Simulation summary

PBEsol gives thallium gallium telluride (I4/mcm) an E_f of -0.33 eV atom⁻¹.

LDA predicts that the tantalum tungsten sulfide TaWS₄ (Cm) (remark: doubtful: it includes the strain energy of another functional's geometry) has an E_f of -1.13 eV atom⁻¹.

PET-OMAD-S (machine-learned potential) predicts that HfSnSe4 (C2/m) (remark: doubtful: it includes the strain energy of another functional's geometry) has an E_f of -0.79 eV atom⁻¹.

LDA predicts that Y₄S₃O₃ (Pnc2) (remark: doubtful: it includes the strain energy of another functional's geometry) has an E_f of -2.91 eV atom⁻¹.

SevenNet-l3i5 (machine-learned potential) gives ordered SrHf₀.₅Ti₀.₅O₃ (I4/m) an E_f of -3.26 eV atom⁻¹.

In the lab, WTe2 (Pmn21) shows a formation enthalpy of -38 kJ/mol, or -0.131 eV/atom (single crystal, 298.15 K, fluorine combustion calorimetry). LDA predicts that Td-tungsten ditelluride (remark: doubtful: it includes the strain energy of another functional's geometry) has an E_f of -0.12 eV atom⁻¹.

MACE-MPA-0 (machine-learned potential) gives Be₃CdS₂Te₂ (R3m) an E_f of -0.51 eV atom⁻¹.

PBE predicts that ordered Hf₀.₂Zr₀.₄Ti₀.₄N (I4/mmm) has an E_f of -1.70 eV atom⁻¹.